Calculated properties

| Formula | Space group | System | Theory | Result |
|---|---|---|---|---|
| AlTe | P63/mmc | - | r2SCAN+rVV10 | largest principal value of the r2SCAN BTE lattice thermal conductivity tensor at 300 K 24.28 W m⁻¹ K⁻¹ |
| orthorhombic MgCdZn2O4 | Pmn21, no. 31 | temperature: 300 | r²SCAN | largest principal value of the r2SCAN BTE lattice thermal conductivity tensor at 300 K 13.01 W m⁻¹ K⁻¹; Tr(κL)/3 of the isotopically pure material at 300 K (BTE, r2SCAN functional) 11.79 W m⁻¹ K⁻¹; fractional four-phonon contribution to the inverse lifetime of heat-carrying phonons at 300 K from Boltzmann transport theory at the r2SCAN level 8.0 %; Λ50 at 300 K (phonon BTE, r2SCAN) 108.4 nm; BTE-calculated LTC along the a axis at 300 K using r2SCAN 11.81 W m⁻¹ K⁻¹; lattice thermal conductivity along the b axis at 300 K (BTE, r2SCAN) 9.09 W m⁻¹ K⁻¹ |
| MgHgSeS | P3m1 | temperature: 300 | r²SCAN | largest principal value of the r2SCAN BTE lattice thermal conductivity tensor at 300 K 2.60 W m⁻¹ K⁻¹; Tr(κL)/3 of the isotopically pure material at 300 K (BTE, r2SCAN functional) 2.09 W m⁻¹ K⁻¹; fractional four-phonon contribution to the inverse lifetime of heat-carrying phonons at 300 K from Boltzmann transport theory at the r2SCAN level 32.9 %; Λ50 at 300 K (phonon BTE, r2SCAN) 8.7 nm; BTE-calculated LTC along the a axis at 300 K using r2SCAN 2.60 W m⁻¹ K⁻¹; lattice thermal conductivity along the b axis at 300 K (BTE, r2SCAN) 2.60 W m⁻¹ K⁻¹ |
| triclinic CdAuO2 | P-1, no. 2 | - | r²SCAN | largest principal value of the r2SCAN BTE lattice thermal conductivity tensor at 300 K 11.96 W m⁻¹ K⁻¹ |
| alpha-ZnP2 | P43212 | - | r²SCAN | largest principal value of the r2SCAN BTE lattice thermal conductivity tensor at 300 K 20.57 W m⁻¹ K⁻¹ |
| zinc blende CdSe | F-43m, no. 216 | - | r2SCAN+rVV10 | largest principal value of the r2SCAN BTE lattice thermal conductivity tensor at 300 K 6.96 W m⁻¹ K⁻¹ |
| monoclinic YAl3N4 | Cm, no. 8 | - | r²SCAN | largest principal value of the r2SCAN BTE lattice thermal conductivity tensor at 300 K 43.18 W m⁻¹ K⁻¹ |
| Ba2Mg3H10 | C2/m | - | r²SCAN | largest principal value of the r2SCAN BTE lattice thermal conductivity tensor at 300 K 5.36 W m⁻¹ K⁻¹ |
| lisiguangite (BiCuPtS3) | - | - | r2SCAN+rVV10 | largest principal value of the r2SCAN BTE lattice thermal conductivity tensor at 300 K 3.55 W m⁻¹ K⁻¹ |
| tetragonal Ga2SiTe | I-42d, no. 122 | - | r²SCAN | largest principal value of the r2SCAN BTE lattice thermal conductivity tensor at 300 K 12.26 W m⁻¹ K⁻¹ |
| Cd5Ga2Se8 | I-4m2 | - | r2SCAN+rVV10 | largest principal value of the r2SCAN BTE lattice thermal conductivity tensor at 300 K 3.72 W m⁻¹ K⁻¹ |
| rhombohedral TlTmTe2 | R-3m, no. 166 | - | r²SCAN | largest principal value of the r2SCAN BTE lattice thermal conductivity tensor at 300 K 1.05 W m⁻¹ K⁻¹ |
| Cu2BeSiTe4 | I-4 | temperature: 300, grain: 20 | r2SCAN+rVV10 | largest principal value of the r2SCAN BTE lattice thermal conductivity tensor at 300 K 12.60 W m⁻¹ K⁻¹; Tr(κL)/3 of the isotopically pure material at 300 K (BTE, r2SCAN functional) 12.95 W m⁻¹ K⁻¹; fractional four-phonon contribution to the inverse lifetime of heat-carrying phonons at 300 K from Boltzmann transport theory at the r2SCAN level 13.1 %; Λ50 at 300 K (phonon BTE, r2SCAN) 176.0 nm; BTE-calculated LTC along the a axis at 300 K using r2SCAN 12.60 W m⁻¹ K⁻¹; lattice thermal conductivity along the b axis at 300 K (BTE, r2SCAN) 12.60 W m⁻¹ K⁻¹ |
| tetragonal Al2BiSb | P-4m2, no. 115 | - | r2SCAN+rVV10 | largest principal value of the r2SCAN BTE lattice thermal conductivity tensor at 300 K 26.32 W m⁻¹ K⁻¹ |
| tetragonal ordered Mg0.5Zn0.5S | P-4m2, no. 115 | - | r²SCAN | largest principal value of the r2SCAN BTE lattice thermal conductivity tensor at 300 K 18.96 W m⁻¹ K⁻¹; r2SCAN isotope effect P = (κ_pure − κ_nat)/κ_nat on the lattice thermal conductivity at 300 K 5.3 % |
| monoclinic Na2BeSiO4 | P21/c, no. 14 | - | r²SCAN | largest principal value of the r2SCAN BTE lattice thermal conductivity tensor at 300 K 4.83 W m⁻¹ K⁻¹ |